DFT results

At the r2SCAN meta-GGA level, a (110)-oriented β-carborundum surface (7.7-Å-thick slab passivated with hydrogen) (remark: doubtful: it includes the strain energy of another functional's geometry) shows an excess energy per unit surface area vs. the bulk and free H2 molecules of -0.031 J/m².
According to GGA-PBE, Sn4Se7S [#160] has a crystallographic density Dx of 5.291 g/cm^3, a mean NN distance of 2.707 Å, a lattice constant a of 7.744 Å, a lattice constant c of 19.21 Å, an average distance from S to its 3 nearest neighbors of 2.631 Å and an average distance from Se to its 3 nearest neighbors of 2.748 Å.
According to GGA-PBEsol, Ca_La in LaB6 (lanthanum hexaboride) [#221] (substitution level 1/4) (remark: doubtful) has a substitutional energy of 1.15 eV.
At the HSE06 hybrid DFT level, P_O (site 3 of 4) in TiV3O8 [#10] (doped with 6.25% phosphorus) shows a total spin moment per cell of 11 μB and a highest spin magnetic moment among all atomic sites of 1.583 μB.
According to GGA-PBE, MgScIn5HfO12 [#5] has a crystallographic density Dx of 5.555 g/cm^3, a mean NN distance of 2.051 Å, a lattice constant a of 11.61 Å, a b of 9.386 Å, a lattice constant c of 5.952 Å and a cell angle beta (conventional cell) of 110.8 deg.
At the rev-vdW-DF2 level, a freestanding sheet of SnGeSeTe [#6] (2 monolayers) (remark: doubtful: the gap is so narrow that the bands may be crossed or inverted) shows a calculated Eg of 0.09 eV.
According to PBEsol0, a neutral Si vacancy in willemite-II Si3N4 [I-43d] (28-atom cell) has a calculated max. energy gap near EF of 2.986 eV, a calculated highest occupied to lowest unoccupied eigenvalue gap of 2.107 eV, a total spin moment per cell of 4 μB and a highest spin magnetic moment among all atomic sites of 0.529 μB. Experiment gives undoped Si3N4 (amorphous) a band gap of 5.0 eV (298 K).
At the PET-OMat-S (machine-learned potential) level, NbSiC2 [#156] shows a modulus of rigidity (Hill average) of 58.47 GPa, a Young's modulus (Voigt–Reuss–Hill average) of 158.8 GPa, a c11 of 317.8 GPa, a c12 of 100.4 GPa, a c13 of 116.0 GPa and a c33 of 383.6 GPa.
At the GGA-PBE level, Cu3Au-type Ni3Pt shows a net magnetic moment μ of 0.59 Bohr magnetons per atom. As measured, it has a saturation moment per atom of 0.415 μB (Cu3Au type, 0 K, ordered state).
According to PBE+D3(BJ), Ga4AsN3 [#215] has a calculated Eg of 0.00 eV.
At the MACE-MPA-0 (machine-learned potential) level, Cs4NaLiSb2Cl12 [#139] shows an average volume per atom of 32.7 A^3/atom.
At the r2SCAN meta-GGA level, the (110) surface of ZrGeTe4 [Cmc21] (7.7 Å film) (remark: doubtful: it includes the strain energy of another functional's geometry) shows an E_surf of 0.56 J/m².
At the PET-OMat-S (machine-learned potential) level, neutral H_i in zinc blende ZnS (32-atom supercell, Zn-rich conditions) shows a formation energy E_f of 1.65 eV.
According to r2SCAN meta-GGA, Cl_Te (site 1 of 2) in ScTe (scandium monotelluride) [#194] (doped with 6.25% chlorine) has a lattice constant a of 4.126 Å, a lattice constant c of 13.81 Å, an average distance from the dopant site to its 6 nearest neighbors of 3.157 Å and a relative change in mean atomic volume of -0.190 %.
At the GGA-PBEsol level, a (10-11)-oriented NbCo6Ge6 surface [#191] (t_film = 11.2 Å) shows a WF of 4.89 eV.
At the r2SCAN meta-GGA level, a (11-20)-oriented Ge4Si3C surface [#160] (t_film = 3.7 Å) shows a VBM depth below vacuum of 5.10 eV.
According to PW91, the (010) surface of ZrTiSi2 [P21/m] (7.4 Å film) (remark: doubtful: it includes the strain energy of another functional's geometry) has an E_surf of 1.79 J/m².
According to GGA-PBE, a (11-20)-oriented B2PSb surface [#156] (t_film = 6.9 Å) has a VBM depth below vacuum of 4.81 eV.
According to PW91, neutral Si_Ge in CoNiGeSi [#31] (supercell size: 32 atoms) has a DOS within ~0.4 eV of EF of 0.372 states/eV per atom.
At the DFT-LDA level, InAl2As3 [#21] shows a calculated max. energy gap near EF of 1.137 eV and a calculated highest occupied to lowest unoccupied eigenvalue gap of 1.137 eV.
According to RPBE, a (100)-oriented AgO4I surface [#121] (t_film = 10.4 Å) has a VBM depth below vacuum of 6.55 eV.
According to HSE06@PBE, PbSnO2 [#129] has a calculated Eg of 1.06 eV.
According to PET-OMat-S (machine-learned potential), Ge_Si in Co2HfSi2 [#139] (substitution level 1/10) has a substitutional energy of 0.88 eV.
At the RPBE level, a (100)-oriented BaFe2S4 surface [#87] (t_film = 7.3 Å) (remark: doubtful) shows a WF of 4.40 eV.